Computed values

Ba2SrSc2O6 (space group I4/mmm), holes; r2SCAN + spin-orbit coupling; max. power factor/τ (T = 300 K) 5.7 ×10¹⁰ W/(m K² s); max. power factor/τ (T = 600 K) 14 ×10¹⁰ W/(m K² s); max. power factor/τ (T = 900 K) 29 ×10¹⁰ W/(m K² s)
G-phase Ti₆Ni₇Al₁₆; r²SCAN; 1D u_rms(Ti) at 298 K 0.086 Å; 1D u_rms(Ni) at 298 K 0.069 Å; 1D u_rms(Al) at 298 K 0.069 Å
Ba₂CaIn₂As₄ (space group C2/m); r2SCAN + spin-orbit coupling (remark: The undoped crystal's own electrons and holes change the coefficient by 10 μV/K or more up to 10¹⁹ per cm³ at 600 K and up to 10¹⁹ at 900 K, and the second set's often at heavier doping and lower temperature too. Those values, of which some even have their sign reversed, hang on the gap, and on giving electrons and holes the same relaxation time. r2SCAN usually makes a gap too narrow. HSE06 gives these bands a gap of 0.76 eV); intrinsic carrier concentration at room temperature 2e+15 cm^-3; intrinsic carrier concentration at 600 K 6.4e+17 cm^-3; intrinsic carrier concentration at 900 K 6.1e+18 cm^-3
CuS₂O₆F₂ (space group P1̄); r2SCAN+rVV10; energy above hull (E_hull) 0.0 meV/atom; E_coh per atom 4.13 eV per atom; density 3.10 g/cm^3
Na₄NpO₅ (space group I4/m); r²SCAN; high-frequency edge of the phonon DOS 681 cm^-1; mean phonon frequency 292 cm^-1; Debye temperature from the mean phonon frequency 561 K; widest gap in the phonon density of states 0 cm^-1; E_ZPE 54.4 meV/atom; cV(298 K) 0.507 kJ/(kg K)
Mg₂CdTe₃ (space group Cc); r2SCAN and r2SCAN+rVV10 (remark: signs depend on the cell's orientation); linear EO (Pockels) coefficient r33 3.65 pm/V; linear EO (Pockels) coefficient r21 2.46 pm/V; linear EO (Pockels) coefficient r62 2.40 pm/V; linear EO (Pockels) coefficient r11 -2.32 pm/V; linear EO (Pockels) coefficient r23 -1.72 pm/V; linear EO (Pockels) coefficient r42 -1.69 pm/V
PbB₄O₇ (space group Pmn2₁), absolute temperature 600 K; r²SCAN; lattice thermal conductivity κL 5.0 W/m-K; isotopically pure lattice thermal conductivity 5.1 W/m-K; lattice thermal conductivity of a polycrystal with 100 nm grains 4.4 W/m-K; lattice thermal diffusivity αL 1.3 mm²/s; constant-volume heat capacity 3.89 MJ/(m³ K); heat-capacity-weighted anharmonic phonon linewidth as a percentage of frequency 2.1
Sc₂(CN₂)₃ (space group R3̄c); r²SCAN; energy above hull (E_hull) 0.0 meV/atom; E_coh per atom 6.29 eV per atom; density 2.35 g/cm^3
MgNbOsAl (space group F4̄3m); r²SCAN; averaged Mg self-IFC 143 N/m; averaged Nb self-IFC 266 N/m; averaged Os self-IFC 212 N/m; averaged Al self-IFC 143 N/m
orthorhombic Sb₂Se₃ (space group Pnma); r2SCAN+rVV10 and r2SCAN; strongest IR peak position 82 cm^-1; integrated intensity of the strongest infrared absorption band 945 km/mol; total intensity of the IR-active modes 2586 km/mol; max. polar LO freq. 231 cm^-1
AgInSiSe4 (space group I-4); r2SCAN and r2SCAN+rVV10 (remark: signs depend on the cell's orientation); optical-phonon contribution to the Pockels tensor element r41 -1.01 pm/V; optical-phonon contribution to the Pockels tensor element r63 -0.83 pm/V; optical-phonon contribution to the Pockels tensor element r13 0.02 pm/V; optical-phonon contribution to the Pockels tensor element r51 -0.09 pm/V
δ′-NbN (space group P6₃/mmc), absolute temperature 300 K; r²SCAN (remark: metallic, and in good metals electrons carry most of the heat; the lattice part leaves out scattering by electrons, so may be too high); electronic heat conductivity λe at room temperature by the Wiedemann–Franz–Lorenz law 41 W/m-K; lattice thermal conductivity (κl) along [100] 160 W/m-K; b-axis lattice thermal conductivity 160 W/m-K; κL along c 130 W/m-K; vs measured: NbN (cubic, Fm-3m): thermal conductivity 4.3 W/(m K)